## added Cu atom in a-Si2N2O, charge state 0, averaged over cells
PBEsol on r2SCAN geometries results
remark: not checked against measurements; a learned potential made the glass; charge or spin leaves the guest in some cells; an electronic state is unsure; the guest binds to a flaw of the glass in some cells
barrier to migrate 10 Å from its lowest site: 1.78 eV

## gaseous ZnCl(OiPr), name: chloro(isopropoxo)zinc
PBE0-D3(BJ)//ωB97X-D3(BJ) results
remark: not checked against measurements
vertical ionization energy: 9.61 eV
adiabatic electron affinity: 0.79 eV
anion vertical detachment energy: 2.18 eV

## gas-phase formation of RhCl(CO)2 and SiH2ClCH2CHCH2 from Rh(CH2CHCH2)(CO)2 and SiH2Cl2 via ligand exchange
transition-state theory with Eckart tunneling on ωB97M-V//ωB97X-D3(BJ) results
remark: not checked against measurements
log10 of the rate constant in cm³ molecule⁻¹ s⁻¹ (100 °C, high-pressure limit): -29.1
log10 of the rate constant in cm³ molecule⁻¹ s⁻¹ (200 °C, high-pressure limit): -26.2
log10 of the rate constant in cm³ molecule⁻¹ s⁻¹ (300 °C, high-pressure limit): -24.4
log10 of the rate constant in cm³ molecule⁻¹ s⁻¹ (400 °C, high-pressure limit): -23.0

## wurtzite GaN with 16.7% Y on the cation sublattice, stress-free, Ga40Y8N48 SQS supercell, one configuration
DFT (PBEsol) results
remark: not checked against measurements
lattice constant a: 3.287 Å
lattice constant c: 5.250 Å

## silicon vacancy at the calcium-terminated (010) face of CaSi in the CrB structure, most stable termination, unreconstructed
DFT (r2SCAN) results
remark: not checked against measurements; uses lower magnetic states in which it wasn't relaxed
Vineyard attempt frequency (across [001]): 360 THz
magnitude of the saddle's imaginary frequency (across [001]): 3.6 THz

## monoclinic hafnia (space group P21/c), silver-for-hafnium substitution, energetically preferred configuration in each charge state
DFT (r2SCAN) results
remark: not checked against measurements
lowest principal value of the elastic dipole (positive if it expands the crystal) (charge -1, Fermi level at the valence band top): 0.6 eV
middle principal value of the elastic dipole (positive if it expands the crystal) (charge -1, Fermi level at the valence band top): 5.1 eV
highest principal value of the elastic dipole (positive if it expands the crystal) (charge -1, Fermi level at the valence band top): 10.9 eV

## (0001) surface of fluorinated α-Al2O3, 15.3 F atoms/nm², ligand transfer F* + BBr3 → Br* + BFBr2, which hands Br to a top Al atom (originally bonded to 3 O and 3 F), cell area 1.37 nm²
rev-vdW-DF2//r2SCAN+rVV10 results
remark: not checked against measurements; a surface atom is also pulled from its site; the product has a lower form
reaction energy (from the separated reactants to the separated products): 1.88 eV
desorption energy of the gaseous product: 0.36 eV

## added Co atom in a-Si3N4, q = 0, ensemble mean over amorphous models, lowest-energy site in each
PBEsol on r2SCAN geometries results
remark: not checked against measurements; a learned potential made the glass; the guest binds to a flaw of the glass in some cells; this method may prefer other sites
solution energy (against bulk Co): 1.69 eV
solution energy (against a free Co atom): -4.13 eV

## pair of neutral Xe and W atoms in vacuum, lowest-energy spin-unrestricted solution found
scalar-relativistic r2SCAN results
expectation value of S² (1.5 Å apart): 6.02
expectation value of S² (1.6 Å apart): 6.03
expectation value of S² (1.8 Å apart): 6.04
expectation value of S² (2 Å apart): 6.04
expectation value of S² (2.2 Å apart): 12.01
expectation value of S² (2.4 Å apart): 12.01

## CH3NC(CH2)NCH2 adsorbed on Si-terminated MnP-type RhSi(011) (axes b < a < c)
r2SCAN+rVV10//rev-vdW-DF2 results
remark: the same calculation in rev-vdW-DF2 missed its lab check
formation energy (against CH4(g), NH3(g) and H2(g)): 4.86 eV

## 3C-SiC (space group F-43m)
r2SCAN+rVV10//rev-vdW-DF2 results
remark: not checked against measurements
harmonic free energy of formation at 200 °C: -0.311 eV/atom
harmonic free energy of formation at 300 °C: -0.307 eV/atom
harmonic free energy of formation at 400 °C: -0.303 eV/atom

## amorphous SiCN:H dielectric whose H atomic fraction is 21% (represented by Si46N32C26H28), one HF molecule, lowest-energy interstitial site of one cell, centre 2.26 Å from the nearest pristine host atom, shortest contact with the host H···N 1.64 Å
r2SCAN+rVV10 results
remark: not checked against measurements; the glass is a bond-switching model; for the intact gas, which may also react with the glass
solution energy (from the free gas, negative if bound): -0.71 eV
zero-point correction to the solution energy: 0.06 eV

## pair of neutral Pb and Bi atoms in vacuum, lowest-energy spin-unrestricted solution found
scalar-relativistic ωB97M-V results
remark: unlike r2SCAN's
net number of unpaired spins (0.9 Å apart): 3

## 6-atom Mo cluster on α-SiO2(101) (cristobalite) with a surface Cl density of 4.9 nm⁻², lowest-energy structure found, unreacted with the surface
HSE06+D3(BJ)//r2SCAN+rVV10 results
remark: the same calculation in r2SCAN+rVV10 missed its lab check; rests on an intact structure that is metastable against reacting with the surface
binding energy per atom against isolated adatoms (positive if bound): 2.21 eV
binding energy per atom against free atoms (positive if bound): 2.61 eV
energy to split into adsorbed clusters of 4 and 2 atoms: 3.80 eV

## amorphous multicomponent oxide with In, Ga and Zn cations in a mole ratio of 3:1:2, O atom (of a hydroxyl; neighbours Zn at 2.09 Å (which has 4 O), In at 2.20 Å (5 O), In at 2.33 Å (6 O); H at 0.984 Å; 0.98 Å from the defect) at interstitial H (charge -1; as a hydroxyl; nearest metals Zn at 2.3 Å, Zn at 2.5 Å, In at 2.8 Å, In at 2.8 Å and Zn at 2.9 Å)
HSE06 on r2SCAN geometries results
remark: such values missed their lab check; a learned potential made the glass; it may ionize in a larger cell; metals trap two of the electrons, and in HSE06 such forms are almost never as stable as charge +1
quadrupole coupling C_Q of ¹⁷O: -4.93 MHz
field-gradient asymmetry η: 0.20

## SiH3(NMe2) adsorbed on bare CoSi2(111), ending in a Si-Co-Si trilayer, coverage 0.91 per nm², intact
r2SCAN+rVV10 results
remark: at best metastable, as a reacted form is lower in r2SCAN+rVV10
deformation energy of the surface: 0.08 eV
deformation energy of the adsorbate: 0.35 eV
interaction energy of the deformed adsorbate and surface: -1.62 eV
nonlocal dispersion term of the adsorption energy: -0.45 eV

## SiF3-OSi(CH3)3 (a model compound for silanized oxides or low-k films) undergoing Si–O cleavage by OH⁻ in aqueous medium, 3 additional explicit water molecules, 1 M etchant, associative mechanism
r2SCAN-D4/SMD//B3LYP-D4 results
remark: this method missed its lab check; in ωB97M-V/SMD it lies below a neighboring minimum, so is no barrier from that side
Gibbs energy of the fourth transition state relative to the separated reactants (Si-O breaks, 25 °C): -13.0 kJ/mol

## rhodium metal (space group Fm-3m), step along [011] on the (100) surface, one atomic layer in height, derived from (11 -1 1) without reconstruction, steps separated by terraces of width 14.7 Å
RPBE on rescaled PBEsol geometries results
remark: the same calculation in r2SCAN+rVV10 missed its lab check
step formation energy per period: 165 meV
step formation energy per length: 60.7 meV/Å

## N occupying the oxygen site in underdense a-InGaZnO4 (ρ = 4.75 g cm⁻³), O site originally coordinated by Ga (1.80 Å) and two Zn (1.91 and 2.10 Å)
hybrid DFT (HSE06) results
remark: a learned potential made the glass; not checked against measurements, and a related check on crystals missed; a single hole may be bound too weakly; one site in one model
effective correlation energy U: 0.90 eV

## indium(III) arsenide, sulfur-for-arsenic substitution, each chemical potential set to the energy per atom of the pure element
hybrid DFT (HSE06) results
remark: not checked against measurements
formation energy with Fermi level in mid gap: -0.85 eV
most stable charge with Fermi level in mid gap: 1 e
formation energy with Fermi level at valence band top (charge +1): -1.07 eV

## aqueous reaction Si(OH)3-OH + HF2⁻ (Si–O bond scission), 3 additional explicit water molecules, 1 M etchant, associative mechanism
LC-ωPBE-D3(BJ)/SMD//B3LYP-D4 results
remark: this method missed its lab check
Gibbs energy barrier at 25 °C (largest rise from the reactants or any minimum reached first): 55.4 kJ/mol
log10 of the Eyring rate per bond in s⁻¹ (25 °C, 1 mol/L of etchant): 3.1

## a regular O atom near the interface of amorphous Al2O3 on amorphous InGa3Zn2O8, 5.2 Å into the amorphous Al2O3 from interface 1, total charge +1, reaction: O-H → H on another O, sought towards the channel's middle
r2SCAN + harmonic transition-state theory results
remark: one path at one site in one model; only H's modes are counted; no tunnelling; not checked against measurements
kinetic isotope effect on the reverse rate, hydrogen over deuterium (at 125 °C): 3.3
kinetic isotope effect on the reverse rate, hydrogen over deuterium (at 400 °C): 2.2

## the gas-phase ion-pair formation e⁻ + GeO → Ge⁺ + O⁻ + e⁻
PBE0-D3(BJ)//ωB97X-D3(BJ) results
remark: not checked against measurements
thermochemical threshold energy at 0 K: 12.92 eV

## Cu_5 cluster adsorbed on Cu(100), no chemical reaction with the support
r2SCAN+rVV10 results
remark: this method missed its lab check; a larger cell may hold a lower, longer shape
energy of the heaped or upright form less the flat-lying form: 0.59 eV